Computed values

Compound, System, Functional, Remark, Result
"thermal ALD of NiSi on Ni/Si-terminated NiSi(111) from Ni(iPr-amd)2, then Si2H6", "doses: 10 Pa for 2 s then 100 Pa for 10 s, with 5 s purges, iPr-amd: N,N'-diisopropylacetamidinate", a mean-field microkinetic model on RPBE//rev-vdW-DF2 (worse than guessing on published processes), "this model missed its lab check; growth from the precursor alone may be false; the precursor already loosens a ligand as it lands; the model has no sink for the precursor's carbon, so any that stays limits growth; no growth of NiSi; that may be false, as this functional puts deposition too far uphill; not yet steady", net Ni growth per cycle at 200 °C 0.00 atoms/nm²; net Si growth per cycle at 200 °C 0.019 atoms/nm²; net Ni growth per cycle at 300 °C 0.00 atoms/nm²; net Si growth per cycle at 300 °C 0.00 atoms/nm²
Ni(tmeda)Cl2/SiH3N(CH3)2 thermal ALD of NiSi2 on Si-terminated NiSi2(111), "doses: 10 Pa for 2 s then 100 Pa for 10 s, with 5 s purges, tmeda: tetramethylethylenediamine", a mean-field microkinetic model on RPBE//rev-vdW-DF2 (worse than guessing on published processes), "this model missed its lab check; growth from the precursor alone may be false; the model has no sink for the precursor's carbon, so any that stays limits growth; some by-products' volatility is assumed; the precursor may be bound too weakly, as this method favours another spin; saturation is unsure, as dense layers rebuild the surface; no growth of NiSi2; that may be false, as this functional puts deposition too far uphill; not yet steady", net Ni growth per cycle at 200 °C -0.015 atoms/nm²; net Si growth per cycle at 200 °C -0.017 atoms/nm²; net Ni growth per cycle at 300 °C 0.00 atoms/nm²; net Si growth per cycle at 300 °C 0.00 atoms/nm²; net Ni growth per cycle at 400 °C 0.052 atoms/nm²; net Si growth per cycle at 400 °C 0.00 atoms/nm²